First-principles data

We ran HSE06 on r²SCAN geometries on an O atom (bonded to 1 In and 3 Ga; 3.02 Å from the defect) at an O vacancy (charge +2; the missing O was bonded to 3 In and 1 Zn; nearest metals In at 2.2 Å, In at 2.3 Å, In at 2.6 Å, Zn at 2.7 Å and Ga at 3.1 Å) in amorphous InGaZnO4 quenched at 3 K/ps (remark: such values missed their lab check; a learned potential made the glass) and found that its ¹⁷O quadrupolar coupling constant C_Q is 2.90 MHz.